r2SCAN-D4/SMD//B3LYP-D4 run on the aqueous cleavage of the Si-O bond of Si(OH)2F-OSi(OH)3 (a cluster model of SiO2) by F⁻, 1 further explicit water, etchant at 1 mol/L, associative path (remark: this method missed its lab check; the change with temperature is unreliable; with so few waters the barrier may be far off) finished: log₁₀(k_TST/s⁻¹) per bond (80 °C, [etchant] = 1 M) = 3.7
r2SCAN-D4/SMD//B3LYP-D4 run on aqueous cleavage of the Si-Si bond of Si(OH)-Si at a corner of a ten-atom silicon cage capped with H, as on a (111) face (a cluster model of silicon), by HF₂⁻ with NH₄⁺, 3 more waters included explicitly, 1 mol dm⁻³ etchant with its components already associated, proceeds associatively (remark: this method missed its lab check; the change with temperature is unreliable) finished: per-bond log10 TST rate (rate in s⁻¹) for 1 M preassociated etchant at T = 80 °C = 0.6
LC-ωPBE-D3(BJ)/SMD//B3LYP-D4 run on aqueous cleavage of the Si-B bond of SiH2(OH)-BH3⁻ (a cluster model of boron-doped silicon) by acid hydrolysis with H3O⁺, 3 extra explicit H2O, [etchant] = 1 M, direct route, no adduct (remark: this method missed its lab check; the change with temperature is unreliable; probably too high, as the hydronium must stay beside the bond) finished: log₁₀(k_TST/s⁻¹) per bond (80 °C, [etchant] = 1 M) = 1.0, log₁₀(k_TST/s⁻¹) per bond (160 °C, [etchant] = 1 M) = 1.6
LC-ωPBE-D3(BJ)/SMD//B3LYP-D4 run on the aqueous cleavage of the Si-Si bond of SiH2(SiH3)-SiH3 (a cluster model of silicon) by OH⁻, 1 further explicit water, etchant at 1 mol/L, associative path (remark: this method missed its lab check; the change with temperature is unreliable; the vibrations don't confirm a saddle; with so few waters the barrier may be far off) finished: log₁₀(k_TST/s⁻¹) per bond (80 °C, [etchant] = 1 M) = 5.9
PBE0-D3(BJ)/SMD//B3LYP-D4 run on Si–C cleavage reaction of SiF₃-CH₂Si(OH)₃ (a cluster modeling SiC or SiCO) with HF in water, 3 additional explicit water molecules, 1 M etchant, associative mechanism (remark: this method missed its lab check; the change with temperature is unreliable) finished: log₁₀(k_TST/s⁻¹) per bond (80 °C, [etchant] = 1 M) = -8.1
r2SCAN-D4/SMD//B3LYP-D4 run on the aqueous cleavage of the Si-H bond of Si(OH)3-H by water (helped by NH3), 3 further explicit waters, etchant at 1 mol/L, associative path (remark: this method missed its lab check; the change with temperature is unreliable) finished: log₁₀(k_TST/s⁻¹) per bond (80 °C, [etchant] = 1 M) = 1.9
r2SCAN-D4/SMD//B3LYP-D4 run on Si-O bond breaking by acid hydrolysis (H₃O⁺, aqueous) in the Si(GeH₃)₃-OH cluster model of SiGe, 3 additional explicit water molecules, 1 M etchant, associative mechanism (remark: this method missed its lab check; the change with temperature is unreliable; probably too high, as the hydronium must stay beside the bond) finished: log₁₀(k_TST/s⁻¹) per bond (80 °C, [etchant] = 1 M) = 0.8, log₁₀(k_TST/s⁻¹) per bond (160 °C, [etchant] = 1 M) = 1.4
ωB97M-V/C-PCM//B3LYP-D4 run on aqueous cleavage of the Si-O bond of Si(OH)-O at a corner of the cube Si8O12, whose other corners bear H (a cluster model of SiO2) by F⁻, 3 additional explicit water molecules, 1 M etchant, associative mechanism (remark: this method missed its lab check; the change with temperature is unreliable) finished: log₁₀(k_TST/s⁻¹) per bond (80 °C, [etchant] = 1 M) = 2.5
r2SCAN-D4/SMD//B3LYP-D4 run on Zr-O bond-breaking step in the wet etch of Zr(OSiH₃)₂(OH)-OSiH₃ (cluster model of Zr silicate) by aqueous H₂O₂ (O-O bond retained), 3 extra explicit H2O, [etchant] = 1 M, incoming ligand coordinates to the metal first (remark: this method missed its lab check; the change with temperature is unreliable; the metal has fewer neighbors than in many solids, so may react far more easily than its film; the metal may hold too few waters; ωB97M-V's barriers on metals are below measured ones; forms with a further bridge, which can be much lower, were left out) finished: log₁₀(k_TST/s⁻¹) per bond (80 °C, [etchant] = 1 M) = 8.6
ωB97M-V/C-PCM//B3LYP-D4 run on reaction of H₃PO₄ with Ti(OH)₃–OTi(OH)₃ (model compound for TiO₂) that cleaves the Ti–O linkage in aqueous solution, 1 M etchant, no further explicit water, pathway beginning with the metal binding the incoming group (remark: this method missed its lab check; the change with temperature is unreliable; the metal has fewer neighbors than in many solids, so may react far more easily than its film; the metal may hold too few waters; ωB97M-V's barriers on metals are below measured ones; forms with a further bridge, which can be much lower, were left out) finished: log₁₀(k_TST/s⁻¹) per bond (80 °C, [etchant] = 1 M) = 4.7, log₁₀(k_TST/s⁻¹) per bond (160 °C, [etchant] = 1 M) = 6.0
r2SCAN-D4/SMD//B3LYP-D4 run on aqueous cleavage of the Si-Si bond of Si(OH)3-SiH2CH3 (a cluster model of carbon-doped silicon) by HF, 3 additional explicit water molecules, 1 M etchant, associative mechanism (remark: this method missed its lab check; the change with temperature is unreliable) finished: log₁₀(k_TST/s⁻¹) per bond (80 °C, [etchant] = 1 M) = -3.0
ωB97M-V/C-PCM//B3LYP-D4 run on the aqueous oxidation of the Ge-Si bond of GeH2(SiH3)-SiH3 (a cluster model of SiGe) by H2O2, 1 further explicit water, etchant at 1 mol/L, multistep oxidation (remark: this method missed its lab check; the change with temperature is unreliable; ωB97M-V's barriers for Ge and SiGe are far above those from measured etch rates) finished: log₁₀(k_TST/s⁻¹) per bond (80 °C, [etchant] = 1 M) = -10.9
r2SCAN-D4/SMD//B3LYP-D4 run on H₃O⁺-promoted acid hydrolysis of the Si-Br bond of the halogen-etched Si model cluster Si(SiH₃)₃-Br in water, 4 additional explicit water molecules, 1 M etchant, associative mechanism (remark: this method missed its lab check; the change with temperature is unreliable; rough, as its top isn't a saddle; probably too high, as the hydronium must stay beside the bond) finished: log₁₀(k_TST/s⁻¹) per bond (80 °C, [etchant] = 1 M) = 3.4, log₁₀(k_TST/s⁻¹) per bond (160 °C, [etchant] = 1 M) = 3.4
ωB97M-V/C-PCM//B3LYP-D4 run on reaction of the OH⁻ anion with Sn(OH)₃–OSn(OH)₃ (model compound for SnO₂) that cleaves the Sn–O linkage in water, with 4 extra water molecules treated explicitly, 1 mol L⁻¹ etchant, via hydrolysis (remark: this method missed its lab check; the metal has fewer neighbors than in many solids, so may react far more easily than its film; the metal may hold too few waters; ωB97M-V's barriers on metals are below measured ones; forms with a further bridge, which can be much lower, were left out) finished: log₁₀(k_TST/s⁻¹) per bond (25 °C, [etchant] = 1 M) = 4.1
PBE0-D3(BJ)/SMD//B3LYP-D4 run on the aqueous cleavage of the W-O bond of WO2(OH)-OWO2OH (a cluster model of WO3) by F⁻, 6 further explicit waters, etchant at 1 mol/L, a path on which the metal first binds the new group (remark: this method missed its lab check; the change with temperature is unreliable; the metal has fewer neighbors than in many solids, so may react far more easily than its film; the metal may hold too few waters; ωB97M-V's barriers on metals are below measured ones; forms with a further bridge, which can be much lower, were left out) finished: log₁₀(k_TST/s⁻¹) per bond (80 °C, [etchant] = 1 M) = 6.9
r2SCAN-D4/SMD//B3LYP-D4 run on Al-N bond breaking by H2O in the water-solvated AlCl₂(H₂O)-NHAl(OH)₂(H₂O) cluster model of AlN, +3 explicit H2O, pure H2O, hydrolysis (remark: this method missed its lab check; the change with temperature is unreliable; the metal has fewer neighbors than in many solids, so may react far more easily than its film; the metal may hold too few waters; ωB97M-V's barriers on metals are below measured ones; forms with a further bridge, which can be much lower, were left out) finished: base-10 logarithm of the per-bond Eyring rate (s⁻¹) in neat water at 80 °C = 4.3, base-10 logarithm of the per-bond Eyring rate (s⁻¹) in neat water at 160 °C = 6.0
ωB97M-V/SMD//B3LYP-D4 run on cleavage of the Si–O bond in the Ga silicate model cluster Si(OH)₃-OGa(OH)₂(H₂O) by aqueous HF in the presence of H₃O⁺, 3 more waters included explicitly, 1 mol dm⁻³ etchant with its components already associated, proceeds associatively (remark: this method missed its lab check; the metal has fewer neighbors than in many solids, so may react far more easily than its film; the metal may hold too few waters; forms with a further bridge, which can be much lower, were left out) finished: per-bond log10 TST rate (rate in s⁻¹) for 1 M preassociated etchant at T = 25 °C = 2.9
ωB97M-V/C-PCM//B3LYP-D4 run on Ge–Si oxidation reaction between HO₂⁻ and the Ge(OH)₂F–SiH₃ molecular cluster model of SiGe in aqueous solution, multistep oxidation in 1 M etchant with 3 extra explicit solvent waters (remark: this method missed its lab check; the change with temperature is unreliable; another path, with a much lower barrier, may be taken instead; ωB97M-V's barriers for Ge and SiGe are far above those from measured etch rates) finished: log₁₀(k_TST/s⁻¹) per bond (80 °C, [etchant] = 1 M) = 7.3
LC-ωPBE-D3(BJ)/SMD//B3LYP-D4 run on the aqueous oxidation of the Si-Si bond of Si(SiH3)F2-SiH3 (a cluster model of silicon) by H2O2, 4 further explicit waters, etchant at 1 mol/L, multistep oxidation (remark: this method missed its lab check; the change with temperature is unreliable) finished: log₁₀(k_TST/s⁻¹) per bond (80 °C, [etchant] = 1 M) = 0.4
LC-ωPBE-D3(BJ)/SMD//B3LYP-D4 run on Al-O bond-breaking step in the wet etch of Al(OH)₂(H₂O)-OSi(OH)₃ (cluster model of Al silicate) by aqueous H₂O₂ (O-O bond retained), 3 extra explicit H2O, [etchant] = 1 M, incoming ligand coordinates to the metal first (remark: this method missed its lab check; the change with temperature is unreliable; the metal has fewer neighbors than in many solids, so may react far more easily than its film; the metal may hold too few waters; ωB97M-V's barriers on metals are below measured ones; forms with a further bridge, which can be much lower, were left out) finished: log₁₀(k_TST/s⁻¹) per bond (80 °C, [etchant] = 1 M) = 4.5
PBE0-D3(BJ)/SMD//B3LYP-D4 run on the aqueous cleavage of the Si-O bond of SiF3-OSi(OH)3 (a cluster model of SiO2) by F⁻, 2 further explicit waters, etchant at 1 mol/L, associative path (remark: this method missed its lab check; the change with temperature is unreliable) finished: log₁₀(k_TST/s⁻¹) per bond (80 °C, [etchant] = 1 M) = 5.3
LC-ωPBE-D3(BJ)/SMD//B3LYP-D4 run on the aqueous cleavage of the Si-O bond of Si(OH)3-OH by H3PO4, 1 further explicit water, etchant at 1 mol/L, associative path (remark: this method missed its lab check; the change with temperature is unreliable) finished: log₁₀(k_TST/s⁻¹) per bond (80 °C, [etchant] = 1 M) = 3.3, log₁₀(k_TST/s⁻¹) per bond (160 °C, [etchant] = 1 M) = 3.2
ωB97M-V/C-PCM//B3LYP-D4 run on the aqueous cleavage of the Si-C bond of SiF3-C6H5 (a cluster model of a low-k film, as made or after a plasma) by HF2⁻, 3 further explicit waters, etchant at 1 mol/L, associative path (remark: this method missed its lab check; the change with temperature is unreliable) finished: log₁₀(k_TST/s⁻¹) per bond (80 °C, [etchant] = 1 M) = -0.7
r2SCAN-D4/SMD//B3LYP-D4 run on Si–Si bond breaking by F⁻ attack on Si(SiH₃)(OH)₂-SiH₃ in water (cluster model for Si), 2 additional explicit water molecules, 1 M etchant, associative mechanism (remark: this method missed its lab check; the change with temperature is unreliable) finished: log₁₀(k_TST/s⁻¹) per bond (80 °C, [etchant] = 1 M) = 7.3